| formula | space group | system | method | remark | result |
|---|---|---|---|---|---|
| an extra Zn atom in amorphous LaAlO3 | - | charge +2, mean over cells | r²SCAN | not checked against measurements; a learned potential made the glass; a lower path may be missing | overall barrier to travel 10 Å from the most stable position 2.53 eV |
| gas-phase reaction SnCl3(NHMe) → SnHCl3 + HN=CH2 | - | - | PBE0-D3(BJ) | not checked against measurements | ΔH_rxn at 298 K 121.0 kJ mol⁻¹; reaction entropy ΔS_r (298 K, 1 bar) 146 J/(mol K) |
| H-terminated Si(001)-(2×1) apart from the reaction site, with one subsurface C atom directly below the reaction site | - | reaction Ge2H6(g) → GeH3* + GeH3* (dissociative adsorption) at the two atoms of one dimer (bare Si and bare Si), 2.36 nm² surface cell | rev-vdW-DF2//r²SCAN+rVV10 | not checked against measurements | pre-reaction adsorption energy, negative when bound -0.54 eV; E(product) − E(separated reactants) -2.48 eV |
| reaction Mo(N(CH3)2)2* → Mo(N(CH3)2)* + N(CH3)2* on Mo/N-terminated β-Mo2N(001) | - | - | harmonic transition-state theory on r²SCAN+rVV10//rev-vdW-DF2 | the same calculation in rev-vdW-DF2 missed its lab check on barriers; the saddle has no imaginary mode on a rigid slab; an earlier saddle may be higher | log10 of the forward rate constant in s⁻¹ at 200 °C 1.5; log10 of the forward rate constant in s⁻¹ at 300 °C 3.5; log10 of the forward rate constant in s⁻¹ at 400 °C 4.9; log10 of the site-normalized backward rate constant in s⁻¹ at unit coverages, 300 °C 11.9 |
| melt-quenched amorphous InGaZnO4 (quench rate 270 K/ps) | - | Ga atom (with a share of the trapped electrons; neighbours O at 1.90, 1.95 and 1.97 Å; nearest metal In at 2.76 Å; 1.08 Å from the defect) at an O vacancy (charge 0; the missing O was bonded to 2 In and 1 Ga; nearest metals Ga at 1.1 Å, In at 2.0 Å, In at 3.0 Å, Zn at 3.2 Å and In at 3.6 Å) | r²SCAN | not checked against measurements; a learned potential made the glass; includes a lasting rearrangement of the glass; with the core hole its sign may differ | initial-state Ga 1s core-level binding energy shift relative to the Ga average in the defect-free film 0.02 eV; change in the atom's initial-state Ga 1s binding energy on introducing the defect -0.35 eV |
| MoI4 + SiH4 → MoH(SiH3)I4 (gas phase, oxidative addition) | - | - | CCSD(T)//ωB97X-D3(BJ) | the same calculation in ωB97M-V missed its lab check on transition metals' reaction enthalpies; a species has a lower, rearranged form | Δ_rH(298 K) 126.3 kJ mol⁻¹ |
| P21/c HfO2 with 3.12% of the cations replaced by Si and 3.12% by Ti | - | 0 GPa, Hf30SiTiO64 quasirandom supercell, single configuration | r²SCAN+rVV10 | not checked against measurements | smallest of the three pseudocubic lattice parameters 5.077 Å; length of the middle pseudocubic axis 5.136 Å; maximum pseudocubic lattice parameter 5.287 Å |
| a-HfO2 with a surface OH coverage of 6.7 per nm² | - | reaction C3H9OSi* + H* → C3H10OSi at a full inhibitor layer of chlorotrimethylsilane (bound by SiMe3Cl + H* → SiC3H9* + HCl; 2.5 per nm²), 1.19 nm² supercell | transition-state theory on ωB97M-V//r²SCAN+rVV10 | r2SCAN+rVV10 missed its lab check on layers' densities and losses; one patch of a glass that a learned potential made | log10 of the net turnover frequency in s⁻¹ at 150 °C, neglecting competing reactions -8.8; log10 of the net turnover frequency in s⁻¹ at 250 °C, neglecting competing reactions -3.6; log10 of the net turnover frequency in s⁻¹ at 350 °C, neglecting competing reactions -0.2; log10 of the net turnover frequency in s⁻¹ at 450 °C, neglecting competing reactions 2.3 |
| an adlayer of atomic F on Hf/N-terminated HfN(100) | - | 1.03 nm² cell | optB88-vdW//rev-vdW-DF2 | not checked against measurements; the surface itself rearranges; the program warned about an electronic state | average formation energy per adsorbed species at 13.6 per square nanometre, relative to F2 in the gas phase -4.70 eV; average formation energy per adsorbed species at 15.6 per square nanometre, relative to F2 in the gas phase -4.60 eV |
| amorphous In-Ga-Zn-O (In:Ga:Zn = 1:3:6) | - | Ga atom (with a share of the trapped electrons; neighbours O at 1.83, 1.86 and 2.04 Å; nearest metal Ga at 2.41 Å; 1.7 Å from the defect) at an O vacancy holding one H (charge -1; as H on metal; the missing O was bonded to 1 In, 2 Ga and 1 Zn; nearest metals Ga at 1.7 Å, Ga at 1.7 Å, Zn at 1.9 Å, In at 2.6 Å and Ga at 3.2 Å) | LAK ΔSCF on r²SCAN geometries | not checked against measurements; a learned potential made the glass; metals trap two of the electrons, and in HSE06 such forms are almost never as stable as charge +1; without the cell's charged background, about 0.2 eV higher per unit of positive charge | Ga 2p core-level shift (CLS) from the mean Ga binding energy in the pristine film -0.66 eV |
| Ge vacancy near the interface of SiO2 on relaxed Si0.75Ge0.25(001) | - | 7.9 Å into Si0.75Ge0.25 from interface no. 1, site having 1 Ge and 3 Si atoms as bonding partners | r²SCAN | one site in one model; the same calculation in HSE06 missed its lab check | ε(0/-1) − E_VBM, Si0.75Ge0.25 0.22 eV |
| layered hexagonal (held flat) AlN with Lu on 16.7% of the cation sites | - | clamped to the wurtzite phase's (0001) plane at 0% biaxial strain, one quasi-random Al40Lu8N48 cell | LDA | not checked against measurements | a-axis lattice constant 3.189 Å; unit-cell dimension along the c axis 4.492 Å |
| α-cristobalite SiO2(101) with 4.9 Q³ silanols/nm² | - | Hf atom (in H3HfO3; bonded to 3 O, and to 2 O of the surface) of the adsorbed product of the step O-HfCl(OH)2* + H2O → O-Hf(OH)3* + HCl (earlier: HfCl4 binds at O-H and loses Cl as HCl, then H2O replaces the grafted group's Cl with OH, releasing HCl (twice)), adsorption density 0.61 nm⁻² | PBEsol ΔSCF on r²SCAN+rVV10 geometries | not checked against measurements; the product may have lower forms; less sure for a transition metal in a compound | shift in Hf 4f7/2 core ionisation energy relative to hafnium attached to 4 Cl in HfCl4 gas -1.36 eV |
| alpha-Al2O3 | - | Y_Al defect, using elemental reference phases for the atomic chemical potentials | HSE | a hybrid suits this metal reservoir poorly; not checked against measurements | defect formation energy E^f for a mid-gap Fermi level 1.01 eV; most stable charge state with the Fermi level at midgap 0.00 e; E_form at the VBM (q = +1) 0.65 eV; E_form at the VBM (q = 0) 1.01 eV |
| CH3C(CH3)OH adsorbed on Cu(111) | - | - | rev-vdW-DF2 | this method missed its lab check | formation energy E_f with respect to gaseous CH4, H2O and H2 2.76 eV |
| diamond cubic Si | Fd-3m | N on Si's site, with the pure elements as reservoirs | rev-vdW-DF2 with HSE06 band edges | not checked against measurements | defect formation energy E^f for a mid-gap Fermi level 1.32 eV; most stable charge state with the Fermi level at midgap 0.00 e |